Computed values

With r2SCAN, we obtain for a (11-20)-oriented surface of rubidium bismuth oxide Rb6Bi2O (space group R-3) a surface energy of 0.24 J m-2. Calculations on the (110) surface of Ba10Au5Al (space group Fmm2) with r2SCAN (remark: perhaps lowered by a distortion) yield a surface energy of 0.36 J m-2.